DFT-HSE06 gives the point defect Sn(Ga) (next to 4 N) in Ga2AlN2P [P3m1, No. 156] (on 1 of 8 sublattice sites) an electronic density of states near the Fermi level (within about 0.4 eV) of 0.093 states/eV per atom.
DFT-r2SCAN predicts that the point defect Se(Te) in Sc3As2Te [P6_3/mmc, No. 194] (on 1 of 8 sublattice sites) has an electronic density of states near the Fermi level (within about 0.4 eV) of 0.299 states/eV per atom.
HSE12s predicts that the point defect Cu(Ge) in Ca3ZnAl3Ge2 [P31m, No. 157] (on 1 of 6 sublattice sites) has an electronic density of states near the Fermi level (within about 0.4 eV) of 0.280 states/eV per atom.
DFT-PBEsol predicts that the neutral point defect Sc(Al) in LaScAl2 [Fm-3m, No. 225] (supercell of 32 atoms) has an electronic density of states near the Fermi level (within about 0.4 eV) of 0.625 states/eV per atom.